Computed values

r2SCAN ΔSCF on r2SCAN+rVV10 geometries run on clean (-111)-oriented monoclinic ZrO2 surface, C atom (bonded to 3 H and N; C-N 1.46 Å) of intact adsorbed Zr(NMe2)4, θ = 0.75 nm⁻² (remark: not checked against measurements; at best metastable, as a reacted form is lower) finished: core-level C 1s binding-energy shift (relative to C bonded to 3 H and N in gaseous Zr(NMe2)4, a mean over 8 such atoms) = -0.20 eV, initial-state part of the C 1s shift (relative to C bonded to 3 H and N in gaseous Zr(NMe2)4, a mean over 8 such atoms) = 1.21 eV, final-state (screening) part of the C 1s shift (relative to C bonded to 3 H and N in gaseous Zr(NMe2)4, a mean over 8 such atoms) = -1.41 eV
RPBE//rev-vdW-DF2 run on the reaction BH3* + Cl* → BH2* + HCl* on Ir(111) precovered with 7.8 Cl per nm², 1.03 nm² cell (remark: the layer rearranges into a higher form than its reference, and a lower one may exist; an adsorbed state may be short-lived; the search may have missed a lower arrangement of the layer; further bonds break past the saddle) finished: reverse activation barrier from the separately adsorbed products = 1.32 eV
harmonic transition-state theory on RPBE//rev-vdW-DF2 run on reaction Ru(MeCp)2* + O* → Ru(cyclo[C(CH2)CHCHCHCH])(MeCp)* + OH* on Ru(0001) precovered with 7.5 O per nm², A = 1.59 nm² (remark: may be too fast, as any rise to the separated fragments isn't counted) finished: log10 of the forward rate constant in s⁻¹ (200 °C, per site at unit coverages) = 0.5, log10 of the forward rate constant in s⁻¹ (300 °C, per site at unit coverages) = 2.8, log10 of the forward rate constant in s⁻¹ (400 °C, per site at unit coverages) = 4.4
RPBE ΔSCF on r2SCAN+rVV10 geometries run on adsorbate-free Au(111), Cl atom (in Cl4Mo; bonded to Mo; Cl-Mo 2.31 Å) of the adsorbed product of the step MoCl5 → MoCl4* + Cl*, θ = 0.86 nm⁻² (remark: its lab check passed, but had no case like this; the real surface's full reconstruction is left out; the product may have lower forms) finished: core-level Cl 2p3/2 binding energy (from the Fermi level, calibrated to one measured line) = 197.88 eV
RPBE on rescaled r2SCAN geometries run on Cu2Al3 (No. 164), unsupported (11-20) film with a thickness of 1.23 nm, made, at 300 K, for charge transport in the [1-100] direction in a slab of 6 atomic planes (remark: not checked against measurements) finished: ballistic conductance per width = 8.10 G₀/nm, ballistic conductance per cross-sectional area = 0.501 ×10¹⁵ S/m², ratio to the bulk's ballistic conductance per area = 0.810, ratio to the bulk's conductivity (at the same constant relaxation time) = 0.629
PBEsol ΔSCF on r2SCAN geometries run on cubic zinc monoselenide, H–H defect pair (H_i–H_i), charge 0, atom: Se with 4 Zn at 2.44 to 2.49 Å, 2.9 Å from the defect (remark: such values missed their lab check, which had only other elements) finished: core-level Se 3d binding-energy shift (relative to the perfect crystal) = -0.06 eV
ωB97X-D3(BJ) run on gaseous La(NEtMe)2(OH)⁻, doublet, anion of: bis(ethylmethylamido)(hydroxo)lanthanum finished: Hirshfeld charge on the La atom = 0.22 e, Hirshfeld charge on each ethylmethylamido ligand = -0.42 e, Hirshfeld charge on the hydroxo ligand = -0.38 e, Hirshfeld spin population on the La atom = 0.89, lowest Hirshfeld spin population on one ethylmethylamido ligand = 0.04, highest Hirshfeld spin population on one ethylmethylamido ligand = 0.06
harmonic transition-state theory on optB88-vdW//rev-vdW-DF2 run on the reaction CH3OH* → CH2OH* + H* on Rh(111) precovered with 1.9 (Cp) per nm², 1.57 nm² cell (remark: the same calculation in rev-vdW-DF2 missed its lab check on clean surfaces' barriers; any barrier to entering the layer is left out) finished: log10 of the reaction probability per collision from the gas (300 °C, if the layer doesn't block it) = -3.8
HSE06 run on zircon-type ZrSiO4, Y–N defect pair (Y_Zr–N_O), most stable geometry for each charge state (remark: the pair may not be bound; the supercell may bias an open shell's anisotropy; not checked against measurements) finished: change in formation energy at a hydrostatic volume change of -1.5% (charge -1, Fermi level at the valence band top) = 237 meV, change in formation energy at a hydrostatic volume change of +1.5% (charge -1, Fermi level at the valence band top) = -234 meV, change in formation energy at -2% biaxial strain in the (001) plane (charge -1, Fermi level at the valence band top) = 425 meV, change in formation energy at +2% biaxial strain in the (001) plane (charge -1, Fermi level at the valence band top) = -378 meV, change in formation energy at -1% strain under uniaxial stress along [100] in the most favourable orientation (charge -1, Fermi level at the valence band top) = 75 meV, change in formation energy at +1% strain under uniaxial stress along [100] in the most favourable orientation (charge -1, Fermi level at the valence band top) = -116 meV
PBEsol run on a 3-atom Mn cluster on Si(111), with one H on each top Si atom, lowest form found, including any reaction with the surface (remark: the same calculation in r2SCAN+rVV10 missed its lab check; an atom lies within the surface; includes the cost of raising sunken adatoms to the surface; it reacts with the surface, and a lower structure may well be missing; its magnetic state differs between methods) finished: binding energy per atom against isolated adatoms (positive if bound) = -0.18 eV
harmonic transition-state theory on RPBE//rev-vdW-DF2 run on elementary step *CH3OH → *CH2OH + *H on the Si/Ti-terminated (131) facet of TiSi2 (C54 structure, a < b < c) (remark: the barrier may be too low, as DFT didn't follow the whole path) finished: log10 of the forward rate constant in s⁻¹ (200 °C) = 0.3, log10 of the forward rate constant in s⁻¹ (300 °C) = 2.3, log10 of the forward rate constant in s⁻¹ (400 °C) = 3.7, log10 of the backward rate constant in s⁻¹ (300 °C, per site at unit coverages) = 7.2, log10 of the reaction probability per collision from the gas (300 °C) = -7.6
PBEsol ΔSCF on HSE06 geometries run on amorphous In3GaZn2O8 capped with amorphous Al2O3, Al atom (bonded to 1 F at 1.73 Å and 3 O at 1.77 to 1.80 Å; bonded to the added F; 1.3 Å into the amorphous Al2O3 from the interface) at an O vacancy with added H and F (charge +2; 1.5 Å into the amorphous Al2O3 from the interface) in a stack (remark: atoms' shifts narrowly missed their lab check; one small model of the interface; includes a wider rearrangement of the stack; the frozen core made Al's shifts 12% off in test molecules) finished: core-level Al 2p binding-energy shift (relative to the same atom without the defect) = 0.67 eV, initial-state part of the Al 2p shift (relative to the same atom without the defect) = 0.58 eV, final-state (screening) part of the Al 2p shift (relative to the same atom without the defect) = 0.09 eV